{"compound": "amorphous InGaZnO4 quenched at 3 K/ps", "system": "O atom (bonded to 1 In, 1 Ga and 1 Zn; 3.56 Å from the defect) at interstitial H (charge -1; as a hydroxyl; nearest metals Ga at 2.6 Å, Ga at 2.6 Å, Zn at 3.1 Å, Zn at 3.1 Å and Zn at 3.2 Å)", "method": "HSE06 on r²SCAN geometries", "remark": "such values missed their lab check; a learned potential made the glass; metals trap two of the electrons, and in HSE06 such forms are almost never as stable as charge +1; includes a lasting rearrangement of the glass", "quadrupole coupling C_Q of ¹⁷O [MHz]": -1.76}